Task: estimate the r2SCAN+U result for NaLaCo2O5 (space group P21/m, #11) (non-spin-polarized).
Answer: formation energy -2.07 eV per atom